DFT results

[PET-OMat-S (machine-learned potential)] La3Sb2Te [P-3m1, No. 164] (remark: without LO-TO splitting): highest phonon wavenumber at q = 0 (without LO–TO splitting) = 140 cm-1